| formula | symmetry | functional | result | experimental value |
|---|---|---|---|---|
| Cl1 O8 Pr3 Si2 | No. 15 | r2SCAN shifted to the HSE06 gap | refractive index at long wavelengths 1.84; electronic permittivity 3.38; refractive index at 589 nm 1.86; birefringence at long wavelengths 0.027; birefringence at 589 nm 0.029; Abbe number 53 | - |
| AgBiCr2O8 | P-3m1 | r2SCAN shifted to the HSE06 gap | refractive index at long wavelengths 2.23; electronic permittivity 4.96; refractive index at 589 nm 2.36; birefringence at long wavelengths 0.044; birefringence at 589 nm 0.100; Abbe number 11 | - |
| Rh5 Sb5 Ta4 | No. 82 | r2SCAN shifted to the HSE06 gap | refractive index at long wavelengths 3.94; electronic permittivity 15.5; refractive index at 589 nm 5.04; birefringence at long wavelengths 0.002; birefringence at 589 nm 0.064; onset of direct absorption at 1 per μm 2.14 eV | - |
| Li5Cu(PO4)2 | Pm | r2SCAN shifted to the HSE06 gap | refractive index at long wavelengths 1.61; electronic permittivity 2.61; refractive index at 589 nm 1.63; birefringence at long wavelengths 0.006; birefringence at 589 nm 0.007; Abbe number 66 | - |
| C4H16Cl2N8NiS4 | I4 | r2SCAN+rVV10 shifted to the HSE06 gap | refractive index at long wavelengths 1.78; electronic permittivity 3.16; refractive index at 589 nm 1.81; birefringence at long wavelengths 0.047; birefringence at 589 nm 0.054; Abbe number 30 | - |
| Cl1 I5 Pa1 Rb2 | No. 107 | r2SCAN+rVV10 shifted to the HSE06 gap | refractive index at long wavelengths 1.83; electronic permittivity 3.34; refractive index at 589 nm 1.87; birefringence at long wavelengths 0.022; birefringence at 589 nm 0.024; Abbe number 29 | - |
| Rh1 S1 Sn1 | No. 14 | r2SCAN shifted to the HSE06 gap | refractive index at long wavelengths 4.53; electronic permittivity 20.5; refractive index at 589 nm 4.48; birefringence at long wavelengths 0.283; birefringence at 589 nm 1.264; onset of direct absorption at 1 per μm 0.93 eV | - |
| F6 Fe1 Rb2 Tl1 | No. 14 | r2SCAN+U shifted to the HSE06 gap | refractive index at long wavelengths 1.60; electronic permittivity 2.55; refractive index at 589 nm 1.62; birefringence at long wavelengths 0.001; birefringence at 589 nm 0.001; Abbe number 33 | - |
| Ag2 Ca1 O6 Se2 | No. 12 | r2SCAN shifted to the HSE06 gap | refractive index at long wavelengths 2.01; electronic permittivity 4.03; refractive index at 589 nm 2.06; birefringence at long wavelengths 0.200; birefringence at 589 nm 0.218; Abbe number 25 | - |
| Ba4PHS2 | Imma | r2SCAN+rVV10 shifted to the HSE06 gap | refractive index at long wavelengths 2.32; electronic permittivity 5.40; refractive index at 589 nm 2.57; birefringence at long wavelengths 0.046; birefringence at 589 nm 0.310; onset of direct absorption at 1 per μm 1.48 eV | - |
| Co1 Cu1 F6 Zn1 | No. 15 | r2SCAN+U shifted to the HSE06 gap | refractive index at long wavelengths 1.57; electronic permittivity 2.47; refractive index at 589 nm 1.59; birefringence at long wavelengths 0.039; birefringence at 589 nm 0.043; Abbe number 32 | - |
| Bi2 Cs1 K3 Zn1 | No. 194 | r2SCAN shifted to the HSE06 gap with spin–orbit coupling | refractive index at long wavelengths 2.69; electronic permittivity 7.22; refractive index at 589 nm 3.08; birefringence at long wavelengths 0.734; birefringence at 589 nm 0.732; onset of direct absorption at 1 per μm 1.24 eV | - |
| Ge1 K1 Np1 O5 | No. 15 | r2SCAN shifted to the HSE06 gap | refractive index at long wavelengths 1.86; electronic permittivity 3.46; refractive index at 589 nm 1.90; birefringence at long wavelengths 0.076; birefringence at 589 nm 0.082; Abbe number 27 | - |
| At1 N1 Sr2 | No. 166 | r2SCAN+rVV10 shifted to the HSE06 gap | refractive index at long wavelengths 2.33; electronic permittivity 5.42; refractive index at 589 nm 2.52; birefringence at long wavelengths 0.055; birefringence at 589 nm 0.058; onset of direct absorption at 1 per μm 2.61 eV | - |
| K6CdF8 | Fm-3m | r2SCAN shifted to the HSE06 gap | refractive index at long wavelengths 1.39; electronic permittivity 1.93; refractive index at 589 nm 1.40; Abbe number 88; onset of direct absorption at 1 per μm 7.41 eV; calculated onset above band gap 0.60 eV | - |
| Co2 S4 Zn1 | No. 227 | r2SCAN shifted to the HSE06 gap | refractive index at long wavelengths 3.08; electronic permittivity 9.46; refractive index at 589 nm 3.50; onset of direct absorption at 1 per μm 2.49 eV; calculated onset above band gap 0.76 eV; onset of direct absorption at 10 per μm 2.71 eV | - |
| C13H14BN3O | No. 1 | r2SCAN+rVV10 shifted to the HSE06 gap | refractive index at long wavelengths 1.66; electronic permittivity 2.76; refractive index at 589 nm 1.69; birefringence at long wavelengths 0.189; birefringence at 589 nm 0.208; Abbe number 36 | - |
| H8 Na1 Rb3 Zn2 | No. 164 | r2SCAN shifted to the HSE06 gap | refractive index at long wavelengths 1.71; electronic permittivity 2.91; refractive index at 589 nm 1.75; birefringence at long wavelengths 0.006; birefringence at 589 nm 0.008; Abbe number 25 | - |
| TlRuBrCl6 | P1 | r2SCAN+rVV10 shifted to the HSE06 gap | refractive index at long wavelengths 2.24; electronic permittivity 5.04; refractive index at 589 nm 2.32; birefringence at long wavelengths 0.624; birefringence at 589 nm 0.689; onset of direct absorption at 1 per μm 1.69 eV | - |
| Bi1 Cl3 K1 N1 O3 | No. 14 | r2SCAN shifted to the HSE06 gap | refractive index at long wavelengths 1.86; electronic permittivity 3.44; refractive index at 589 nm 1.90; birefringence at long wavelengths 0.053; birefringence at 589 nm 0.057; Abbe number 26 | - |
| Br2 Cl1 Li2 Rb1 | No. 63 | r2SCAN+rVV10 shifted to the HSE06 gap | refractive index at long wavelengths 1.65; electronic permittivity 2.71; refractive index at 589 nm 1.67; birefringence at long wavelengths 0.012; birefringence at 589 nm 0.012; Abbe number 42 | - |
| Ba1 Cl6 Te1 | No. 12 | r2SCAN+rVV10 shifted to the HSE06 gap | refractive index at long wavelengths 2.22; electronic permittivity 4.94; refractive index at 589 nm 2.43; birefringence at long wavelengths 0.167; birefringence at 589 nm 0.197; Abbe number 5.8 | - |
| Li1 Pu1 Se4 Sr2 | No. 10 | r2SCAN+rVV10 shifted to the HSE06 gap | refractive index at long wavelengths 2.31; electronic permittivity 5.35; refractive index at 589 nm 2.52; birefringence at long wavelengths 0.104; birefringence at 589 nm 0.270; onset of direct absorption at 1 per μm 2.18 eV | - |
| Br6 Cs1 U1 V1 | No. 149 | r2SCAN+U+rVV10 shifted to the HSE06 gap | refractive index at long wavelengths 1.73; electronic permittivity 2.98; refractive index at 589 nm 1.77; birefringence at long wavelengths 0.030; birefringence at 589 nm 0.041; Abbe number 21 | - |
| BaCaGeS4 | P21/m | r2SCAN+rVV10 shifted to the HSE06 gap | refractive index at long wavelengths 2.22; electronic permittivity 4.92; refractive index at 589 nm 2.31; birefringence at long wavelengths 0.046; birefringence at 589 nm 0.045; Abbe number 20 | - |
| BaSr2F8 | Cm | r2SCAN shifted to the HSE06 gap | refractive index at long wavelengths 1.60; electronic permittivity 2.55; refractive index at 589 nm 1.65; birefringence at long wavelengths 0.201; birefringence at 589 nm 0.257; Abbe number 11 | - |
| Cs1 O8 Pm1 Se2 | No. 147 | r2SCAN shifted to the HSE06 gap | refractive index at long wavelengths 1.61; electronic permittivity 2.59; refractive index at 589 nm 1.63; birefringence at long wavelengths 0.025; birefringence at 589 nm 0.026; Abbe number 54 | - |
| As2 Cs3 In1 | No. 72 | r2SCAN+rVV10 shifted to the HSE06 gap | refractive index at long wavelengths 2.65; electronic permittivity 7.03; refractive index at 589 nm 3.16; birefringence at long wavelengths 0.175; birefringence at 589 nm 0.388; onset of direct absorption at 1 per μm 1.44 eV | - |
| Ba1 K2 S4 Zn2 | No. 12 | r2SCAN+rVV10 shifted to the HSE06 gap | refractive index at long wavelengths 2.02; electronic permittivity 4.09; refractive index at 589 nm 2.10; birefringence at long wavelengths 0.058; birefringence at 589 nm 0.065; Abbe number 18 | - |
| Ca1 Se1 | No. 160 | r2SCAN+rVV10 shifted to the HSE06 gap | refractive index at long wavelengths 2.26; electronic permittivity 5.11; refractive index at 589 nm 2.38; birefringence at long wavelengths 0.078; birefringence at 589 nm 0.098; Abbe number 15 | Ca1 Se1 (B1, Fm-3m): refractive index 2.274 (at 589 nm); Ca1 Se1 (rock-salt, Fm-3m): electronic permittivity 5.04 |
| F4 Mo1 N2 | No. 2 | r2SCAN+U+rVV10 shifted to the HSE06 gap | refractive index at long wavelengths 1.58; electronic permittivity 2.49; refractive index at 589 nm 1.63; birefringence at long wavelengths 0.257; birefringence at 589 nm 0.285; onset of direct absorption at 1 per μm 2.34 eV | - |
| In2 Sn1 Te4 | No. 82 | r2SCAN+rVV10 shifted to the HSE06 gap | refractive index at long wavelengths 3.63; electronic permittivity 13.2; refractive index at 589 nm 3.27; birefringence at long wavelengths 0.636; birefringence at 589 nm 0.265; onset of direct absorption at 1 per μm 1.30 eV | - |